Within r2SCAN, N5 Sc3 Ti2 (R-3m) is found to have an E$_{form}$ of -2.09 eV atom⁻¹.

Cu2 Se1 (P4$_{3}$2$_{1}$2) was studied in r2SCAN, where its calculated minimum direct energy gap equals 0.94 eV and its calculated E$_{g}$^SOC equals 0.56 eV. Experimentally, Cu2 Se1 (cubic, Fm-3m) has a band gap of 1.4 eV (indirect). Experimentally, Cu2 Se1 (α, Fm-3m) has a band gap of 1.25 eV.

A (100)-oriented surface of Ca1 Cu1 Ge3 (Pm-3n) was studied in r2SCAN (remark: perhaps lowered by a distortion), where its specific surface energy equals 0.45 J/m2.

Hf2 N3 Na1 (P6$_{3}$/mmc) was studied in HSE06, where its calculated minimum direct energy gap equals 3.59 eV.

antiperovskite Mg3AsN (Pm-3m) was studied in r²SCAN+rVV10, where its E$_{form}$ equals -0.92 eV atom⁻¹.

Within an optimally tuned hybrid with spin-orbit coupling, NaCdP (Pnma) is found to have a calculated E$_{g}$ of 0.82 eV.

Within r2SCAN, a (110)-oriented surface of high-pressure orthorhombic WO$_{2}$ is found to have a specific surface energy of 1.69 J/m2.

Gd8 O32 Ta7 W1 (C2) was studied in r2SCAN, where its density ρ equals 8.83 g/cm3, its formation energy ΔE$_{cp}$ relative to the most competing phases equals 8 meV/atom and its energy of cohesion equals 7.33 eV atom⁻¹.

Within RPBE, a (10-14)-oriented surface of As1 Hf1 P1 Sc1 (R3m) is found to have a DFT-RPBE adsorption energy E$_{ads}$ of H of 0.32 eV, a ΔE$_{ads}$(CO) at the RPBE level of -0.70 eV and a RPBE-calculated ΔE$_{ads}$(H) − ΔE$_{ads}$(CO) of 1.02 eV.

In2Ru2O7 (Fd-3m) was studied in r²SCAN+rVV10 (remark: the magnetic order is undecided), where its net magnetization equals 0.00 μB per atom.

Within r2SCAN, Ir2 Si1 (R-3m) is found to have a net magnetization of 0.00 μB per atom.

Al3 Ni1 (Cmcm) was studied in r2SCAN, where its net magnetization equals 0.00 μB per atom.

Within r2SCAN, C4 Ta4 W1 (I4/m) is found to have a shear modulus of 202 GPa and a modulus of elasticity of 498 GPa.

F6 Ge1 Ti1 (P-1) was studied in r2SCAN, where its E$_{form}$ equals -3.10 eV atom⁻¹.

Fe3 Sc2 Si5 (P4/mnc) was studied in r2SCAN, where its average formation energy E$_{f}$ for a vacancy set equals 1.65 eV.

The (30-31) surface of V3IrAl2 (P6/mmm) was studied in PBEsol, where its specific surface energy equals 2.49 J/m2.